* Ba-Pd-Au compound Ba5Pd2Au [#140]: r2SCAN density of states at the Fermi level 0.61 per eV per atom
* La-Ta-Ru compound LaTaRu [#129]: r2SCAN density of states at the Fermi level 1.14 per eV per atom